Computed values

three-step thermal ALD of Mo3Si with MoBr4, Si2Cl6 and H2 pulses, in that order, on Si-terminated Mo3Si(110) (doses: 10 Pa for 2 s then 100 Pa for 10 s then 100 Pa for 10 s, with 5 s purges) was studied in a mean-field microkinetic model on RPBE//rev-vdW-DF2 (worse than guessing on published processes) (remark: this model missed its lab check; growth from the precursor alone may be false; no growth of Mo3Si; that may be false, as this functional puts deposition too far uphill; not yet steady), where its net Mo GPC at 200 °C equals 0.092 atoms/nm² and its net Si GPC at 200 °C equals 0.00 atoms/nm².

Within a mean-field microkinetic model on rev-vdW-DF2 (worse than guessing on published processes), ALD of Mo (thermal mode, substrate Mo(321), reactant 1 Mo((CH3)3CN)2(N(CH3)2)2, reactant 2 O3) (doses: 10 Pa for 2 s then 100 Pa for 10 s, with 5 s purges) (remark: this model missed its lab check; every site acts as a step edge in the model; the model has no sink for the precursor's carbon, so any that stays limits growth; saturation is unsure, as dense layers rebuild the surface; by-products leave only because the model's crowding weakens their binding; self-limited growth) is found to have a net Mo GPC at 400 °C of 0.85 atoms/nm².

Within a mean-field microkinetic model on rev-vdW-DF2 (worse than guessing on published processes), thermal ALD of MoSi2 on Si-terminated hexagonal MoSi2(10-11) from MoCl4, then SiHCl3, then H2 (doses: 10 Pa for 2 s then 100 Pa for 10 s then 100 Pa for 10 s, with 5 s purges) (remark: this model missed its lab check; some by-products' volatility is assumed; saturation is unsure, as dense layers rebuild the surface; no growth of MoSi2; that may be false, as this functional puts deposition too far uphill; not yet steady) is found to have a net Mo GPC at 100 °C of 0.00 atoms/nm² and a net Si GPC at 100 °C of 0.00 atoms/nm².